Calculated properties

## Sn2P2Se6 (space group Pc)
r²SCAN+rVV10 shifted to the HSE06 gap results
refractive index n for 589 nm light polarised at 12° to the c axis: 3.51
nb(589 nm): 3.57
real part of the refractive index at 589 nm with the electric field 46° off the a axis: 3.70

## silver bismuth tungstate (space group No. 82)
r²SCAN shifted to the HSE06 gap with spin–orbit coupling results
refractive index for 589 nm light polarised normal to the c axis: 2.35
real part of the refractive index for E ∥ c at 589 nm: 2.26

## NbCuO3 (space group No. 2)
r²SCAN shifted to the HSE06 gap results
real part of the refractive index at 589 nm with the electric field 34° off the a axis: 2.55
n(589 nm) at 35° from the b axis: 2.78
refractive index n for 589 nm light polarised at 40° to the c axis: 3.23

## C7H5BF2O3 (space group No. 14)
r²SCAN+rVV10 shifted to the HSE06 gap results
real part of the refractive index at 589 nm with the electric field 32° off the a axis: 1.48
refractive index n for 589 nm light polarised at 34° to the c axis: 1.90
nb(589 nm): 2.05